Computed values

Q: What does PET-OMAD-S (machine-learned potential) give for MnP-type NiGe (under biaxial strain of -1% in the (001) plane)?
A: The energy difference ΔE with respect to the unstrained lattice is 1.620 meV atom⁻¹ and the average in-plane normal stress (+ tensile, − compressive) is -2.006 GPa.

Q: What does HSE06 give for ordered AlP0.5As0.5 in No. 31 (-1.2% uniaxial deformation along [010])?
A: The effective mass of electrons is 0.32 m_e.

Q: What does r2SCAN give for ordered GaAs0.75Sb0.25 in No. 115 (keeping the In4As3Sb lattice)?
A: The average distance from each atom to its closest neighbor is 2.681 Å and the average of the 4 shortest interatomic distances from the Ga site is 2.696 Å.

Task: estimate the LDA result for HfCrIr6 in P4/mmm (remark: doubtful).
Answer: magnetocrystalline anisotropy energy E_MCA (positive favors an easy axis) -0.039 meV atom⁻¹ and MCA energy density (+ easy axis, − easy plane) -0.446 MJ/m³

Q: What does r2SCAN give for ordered Sn0.5Si0.5Pb6 in No. 160?
A: The mass density is 7.851 g/cm3, the average distance from each atom to its closest neighbor is 2.920 Å, the unit cell dimension a is 4.813 Å, the length of lattice vector c is 83.30 Å and the average of the 4 shortest interatomic distances from the Pb site is 2.971 Å.

Task: estimate the M06-SX result for Al6NP4As in No. 156 (external pressure of 8 GPa).
Answer: theoretical band-gap energy 1.19 eV

Q: What does MACE-MPA-0 (machine-learned potential) give for Cd3SnSeTe3 in No. 160?
A: The ΔE_f is -0.35 eV/atom.

Q: What does r2SCAN give for Sb2Ir2O7 in No. 227?
A: The mass density is 9.333 g/cm3, the average distance from each atom to its closest neighbor is 2.062 Å, the unit cell dimension a is 10.17 Å and the average of the 2 shortest interatomic distances from the Sb site is 2.203 Å.